InAl(BO3)2 [R-3] by DFT (r2SCAN) → shear modulus μ 107 GPa, modulus of elasticity in tension 271 GPa
trigonal Au6Pt9B2 [No. 157] by DFT (r2SCAN) → shear modulus μ 39 GPa, modulus of elasticity in tension 111 GPa